hexagonal B3 Be1 Zr2 [P-6m2] / r²SCAN / ρ_calc 5.66 g/cc / E_hull (compound itself excluded from the hull) 44 meV/atom / cohesive energy 6.45 eV/atom / total density of states (TDOS) at EF 0.27 per eV per atom
trigonal C4 Li4 Sn1 [P-3m1] / r²SCAN / ρ_calc 2.42 g/cc / E_hull (compound itself excluded from the hull) 57 meV/atom / cohesive energy 4.61 eV/atom / total density of states (TDOS) at EF 0.16 per eV per atom
orthorhombic ordered Mg0.5Zn0.5Br2 [Cmcm] / r²SCAN / ρ_calc 4.14 g/cc / E_hull (compound itself excluded from the hull) 55 meV/atom / cohesive energy 2.74 eV/atom
triclinic ordered W0.6Mo0.4Te1.2S0.8 [P1] / r²SCAN / ρ_calc 7.42 g/cc / E_hull (compound itself excluded from the hull) 39 meV/atom / cohesive energy 4.51 eV/atom
cubic carbon tetrafluoride [I-43m] / rev-vdW-DF2 / ρ_calc 1.96 g/cc / E_hull (compound itself excluded from the hull) 7 meV/atom
Sr21La6O26 [R3m] / r²SCAN / ρ_calc 5.50 g/cc / E_hull (compound itself excluded from the hull) 73 meV/atom / cohesive energy 5.43 eV/atom / total density of states (TDOS) at EF 0.18 per eV per atom
hexagonal N1 Sc5 Si3 [P6_3/mcm] / r²SCAN / ρ_calc 3.46 g/cc / E_hull (compound itself excluded from the hull) 36 meV/atom / cohesive energy 5.42 eV/atom / total density of states (TDOS) at EF 0.26 per eV per atom
NaNbSiO5 [P21/c] / r²SCAN+rVV10 / ρ_calc 3.86 g/cc / E_hull (compound itself excluded from the hull) -13 meV/atom / cohesive energy 6.27 eV/atom
cubic titanium dioxide [Fm-3m] / r²SCAN / ρ_calc 4.82 g/cc / E_hull (compound itself excluded from the hull) 284 meV/atom / cohesive energy 6.50 eV/atom [measured: TiO2 (phase not stated): cohesive energy 435 kcal/mol; TiO2 (rutile, P42/mnm): density 4.23 g/cm³ (natural mineral)]
tetragonal Al1 Na1 Te2 [I4/mcm] / r²SCAN / ρ_calc 4.30 g/cc / E_hull (compound itself excluded from the hull) 12 meV/atom / cohesive energy 3.13 eV/atom
LiIn4Se5 [P-3m1] / r²SCAN / ρ_calc 4.93 g/cc / E_hull (compound itself excluded from the hull) 40 meV/atom / cohesive energy 3.17 eV/atom
B20 manganese monosilicide / r²SCAN / ρ_calc 5.83 g/cc / E_hull (compound itself excluded from the hull) -11 meV/atom / cohesive energy 4.28 eV/atom / total density of states (TDOS) at EF 0.25 per eV per atom [measured: density 5.85 g/cm³ (cubic, theoretical density)]
Ba3Al2ThO8 [P21] / PBEsol / ρ_calc 6.46 g/cc / E_hull (compound itself excluded from the hull) 26 meV/atom
tetragonal vanadyl phosphate [P4/n] / r²SCAN+rVV10 / ρ_calc 3.51 g/cc / E_hull (compound itself excluded from the hull) -80 meV/atom / cohesive energy 5.72 eV/atom
trigonal As2 Bi1 Sb1 [P3m1] / r²SCAN+rVV10 / ρ_calc 6.88 g/cc / E_hull (compound itself excluded from the hull) 47 meV/atom / cohesive energy 2.85 eV/atom / total density of states (TDOS) at EF 0.13 per eV per atom
hexagonal P2 S1 Sc3 [P6_3/mmc] / r²SCAN / ρ_calc 3.41 g/cc / E_hull (compound itself excluded from the hull) 15 meV/atom / cohesive energy 5.52 eV/atom / total density of states (TDOS) at EF 0.24 per eV per atom